Calculated properties

Sc4Co4Ge7 (I4/mmm); r²SCAN; E_form -0.6 eV per atom
Cu2BeSnSe4 (I-4); r²SCAN; crystal density 5.50 g cm⁻³; signed distance to the hull of all other phases (positive above) 18 meV per atom; cohesive energy (E_coh) 3.60 eV per atom
arsenopyrite-type RuAsS; a thermal average over PBEsol's bands (fitted to HSE06's, with spin-orbit coupling); conductivity effective mass of holes from the HSE06 band structure 0.864 m0
SnV2O6 (P-31m); r²SCAN; volume 10 Å3/atom